{"formula": "ordered Ga0.5Al0.5Te", "sg": "No. 187", "case": "substitutional zinc impurity at the gallium site, 1 in 8", "xc": "HSE06+D3(BJ)", "remark": "doubtful: it includes the strain energy of another functional's geometry", "substitution energy [eV]": 0.60}